Calculated properties

At the HSE level, Mo on Al's site in α-Al2O3 in R-3c (charge -1, spin 1, about C3 symmetry, nucleus: Al with 6 O at 1.88 to 2.00 Å, 2.53 Å from the atom with the most spin) (remark: the isotropic part lacks core polarization) shows an isotropic ²⁷Al hyperfine coupling a of -10.4 MHz and an axial ²⁷Al hyperfine coupling b (A∥ = a + 2b) of 0.37 MHz.